- tetragonal Y<sub>2</sub>Co<sub>4</sub>AlGe<sub>3</sub> in P-4m2, #115: r2SCAN meta-GGA average QTAIM atomic volume of Y 14.8 Å³, average QTAIM atomic volume of Co 16.2 Å³, average QTAIM atomic volume of Al 8.1 Å³, average QTAIM atomic volume of Ge 18.4 Å³
- trigonal MgIn<sub>6</sub>Sn<sub>2</sub> in P-3m1, #164: r2SCAN meta-GGA average QTAIM atomic volume of Mg 10.4 Å³, average QTAIM atomic volume of In 27.5 Å³, average QTAIM atomic volume of Sn 31.2 Å³
- monoclinic P<sub>3</sub>TeO<sub>9</sub> in Cc, #9: r2SCAN meta-GGA average QTAIM atomic volume of P 2.9 Å³, average QTAIM atomic volume of Te 20.4 Å³, average QTAIM atomic volume of O 16.5 Å³
- cubic TlCuCr<sub>4</sub>Se<sub>8</sub> in F-43m, #216: r2SCAN meta-GGA average QTAIM atomic volume of Tl 25.2 Å³, average QTAIM atomic volume of Cu 16.4 Å³, average QTAIM atomic volume of Cr 10.9 Å³, average QTAIM atomic volume of Se 27.5 Å³
- rhombohedral Zr<sub>2</sub>IrAl<sub>3</sub> in R-3m, #166: r2SCAN meta-GGA average QTAIM atomic volume of Zr 15.7 Å³, average QTAIM atomic volume of Ir 32.7 Å³, average QTAIM atomic volume of Al 12.7 Å³
- Ga3AlO6 in P-1: r2SCAN meta-GGA average QTAIM atomic volume of Ga 7.9 Å³, average QTAIM atomic volume of Al 3.3 Å³, average QTAIM atomic volume of O 12.4 Å³
- tetragonal LaScMnGe<sub>2</sub> in I-4m2, #119: r2SCAN meta-GGA average QTAIM atomic volume of La 23.6 Å³, average QTAIM atomic volume of Sc 12.1 Å³, average QTAIM atomic volume of Mn 18.2 Å³, average QTAIM atomic volume of Ge 27.5 Å³
- orthorhombic Sc<sub>5</sub>MgPd<sub>6</sub> in Immm, #71: r2SCAN meta-GGA average QTAIM atomic volume of Sc 10.7 Å³, average QTAIM atomic volume of Mg 6.1 Å³, average QTAIM atomic volume of Pd 25.2 Å³
- orthorhombic NdMn<sub>2</sub> in Ama2, #40: r2SCAN meta-GGA average QTAIM atomic volume of Nd 22.4 Å³, average QTAIM atomic volume of Mn 20.8 Å³
- tetragonal Ca<sub>2</sub>Au<sub>4</sub>Zn<sub>3</sub>Ge in P-4m2, #115: r2SCAN meta-GGA average QTAIM atomic volume of Ca 14.7 Å³, average QTAIM atomic volume of Au 26.9 Å³, average QTAIM atomic volume of Zn 15.2 Å³, average QTAIM atomic volume of Ge 19.3 Å³
- K2LaPaTe4 in P2/m: r2SCAN+rVV10 average QTAIM atomic volume of K 22.3 Å³, average QTAIM atomic volume of La 23.9 Å³, average QTAIM atomic volume of Pa 25.1 Å³, average QTAIM atomic volume of Te 50.8 Å³
- orthorhombic TiMo<sub>2</sub>Si<sub>6</sub> in C222, #21: r2SCAN meta-GGA average QTAIM atomic volume of Ti 9.3 Å³, average QTAIM atomic volume of Mo 14.6 Å³, average QTAIM atomic volume of Si 13.8 Å³
- Ba2Pd2Al in R-3m: r2SCAN+rVV10 average QTAIM atomic volume of Ba 46.3 Å³, average QTAIM atomic volume of Pd 27.5 Å³, average QTAIM atomic volume of Al 11.9 Å³
- triclinic Sr<sub>16</sub>Ru<sub>15</sub>O<sub>48</sub> in P-1, #2: r2SCAN meta-GGA average QTAIM atomic volume of Sr 15.3 Å³, average QTAIM atomic volume of Ru 10.3 Å³, average QTAIM atomic volume of O 11.9 Å³
- C14H20O3S in C2: r2SCAN+rVV10 average QTAIM atomic volume of C 10.0 Å³, average QTAIM atomic volume of H 6.8 Å³, average QTAIM atomic volume of O 16.6 Å³, average QTAIM atomic volume of S 6.8 Å³
- hexagonal K<sub>6</sub>MnS<sub>4</sub> in P6<sub>3</sub>mc, #186: r2SCAN+rVV10 average QTAIM atomic volume of K 22.1 Å³, average QTAIM atomic volume of Mn 13.9 Å³, average QTAIM atomic volume of S 39.7 Å³
- triclinic C<sub>9</sub>H<sub>9</sub>Br<sub>3</sub> in P-1, #2: r2SCAN+rVV10 average QTAIM atomic volume of C 9.7 Å³, average QTAIM atomic volume of H 6.4 Å³, average QTAIM atomic volume of Br 32.3 Å³
- monoclinic ordered BaAu<sub>3</sub>In<sub>0.5</sub>Ga<sub>0.5</sub> in C2/m, #12: r2SCAN meta-GGA average QTAIM atomic volume of Ba 28.6 Å³, average QTAIM atomic volume of Au 27.9 Å³, average QTAIM atomic volume of In 20.8 Å³, average QTAIM atomic volume of Ga 14.5 Å³
- orthorhombic CaZn<sub>2</sub>Si<sub>2</sub>O<sub>7</sub>·H<sub>2</sub>O in Aea2, #41: r2SCAN meta-GGA average QTAIM atomic volume of Ca 12.2 Å³, average QTAIM atomic volume of Zn 10.7 Å³, average QTAIM atomic volume of H 1.7 Å³, average QTAIM atomic volume of Si 2.8 Å³, average QTAIM atomic volume of O 15.6 Å³
- hexagonal ordered Y<sub>2</sub>CTe<sub>0.5</sub>Se<sub>0.5</sub> in P-6m2, #187: r2SCAN meta-GGA average QTAIM atomic volume of Y 14.9 Å³, average QTAIM atomic volume of C 22.2 Å³, average QTAIM atomic volume of Te 35.9 Å³, average QTAIM atomic volume of Se 30.8 Å³
- BaPdAuGe2 in #129: r2SCAN meta-GGA average QTAIM atomic volume of Ba 24.6 Å³, average QTAIM atomic volume of Pd 21.9 Å³, average QTAIM atomic volume of Au 23.9 Å³, average QTAIM atomic volume of Ge 19.4 Å³
- triclinic CuUF<sub>6</sub> in P-1, #2: r2SCAN+U average QTAIM atomic volume of Cu 9.3 Å³, average QTAIM atomic volume of U 17.2 Å³, average QTAIM atomic volume of F 15.8 Å³
- rhombohedral LiTl<sub>2</sub>Rh<sub>3</sub>F<sub>12</sub> in R-3m, #166: r2SCAN meta-GGA average QTAIM atomic volume of Li 2.9 Å³, average QTAIM atomic volume of Tl 32.9 Å³, average QTAIM atomic volume of Rh 12.0 Å³, average QTAIM atomic volume of F 13.6 Å³
- tetragonal LaY<sub>3</sub>B<sub>24</sub> in P4/mmm, #123: r2SCAN meta-GGA average QTAIM atomic volume of La 19.4 Å³, average QTAIM atomic volume of Y 15.2 Å³, average QTAIM atomic volume of B 8.8 Å³
- monoclinic Sn<sub>2</sub>(OH)<sub>2</sub>Cl<sub>6</sub>·5H<sub>2</sub>O in C2/c, #15: r2SCAN+rVV10 average QTAIM atomic volume of Sn 11.3 Å³, average QTAIM atomic volume of O 16.5 Å³, average QTAIM atomic volume of H 2.0 Å³, average QTAIM atomic volume of Cl 33.3 Å³
- rhombohedral HoInTe<sub>2</sub> in R-3m, #166: r2SCAN+rVV10 average QTAIM atomic volume of Ho 17.5 Å³, average QTAIM atomic volume of In 29.4 Å³, average QTAIM atomic volume of Te 42.2 Å³
- Ca2AsH in P4/nmm: r2SCAN meta-GGA average QTAIM atomic volume of Ca 14.1 Å³, average QTAIM atomic volume of As 42.0 Å³, average QTAIM atomic volume of H 9.3 Å³
- rhombohedral CdSnAsP in R3m, #160: r2SCAN+rVV10 average QTAIM atomic volume of Cd 22.0 Å³, average QTAIM atomic volume of Sn 24.8 Å³, average QTAIM atomic volume of As 32.1 Å³, average QTAIM atomic volume of P 28.1 Å³
- tetragonal Sr<sub>9</sub>Tl<sub>4</sub>H in I4/m, #87: r2SCAN meta-GGA average QTAIM atomic volume of Sr 25.4 Å³, average QTAIM atomic volume of Tl 65.2 Å³, average QTAIM atomic volume of H 16.4 Å³
- monoclinic La<sub>4</sub>IrGe<sub>2</sub> in C2/m, #12: r2SCAN meta-GGA average QTAIM atomic volume of La 25.1 Å³, average QTAIM atomic volume of Ir 32.4 Å³, average QTAIM atomic volume of Ge 32.2 Å³
- orthorhombic Cr<sub>2</sub>SeS<sub>2</sub> in Immm, #71: r2SCAN meta-GGA average QTAIM atomic volume of Cr 10.0 Å³, average QTAIM atomic volume of Se 29.6 Å³, average QTAIM atomic volume of S 22.7 Å³
- trigonal YAl<sub>2</sub>Ge<sub>2</sub> in P-3m1, #164: r2SCAN meta-GGA average QTAIM atomic volume of Y 16.6 Å³, average QTAIM atomic volume of Al 9.1 Å³, average QTAIM atomic volume of Ge 34.3 Å³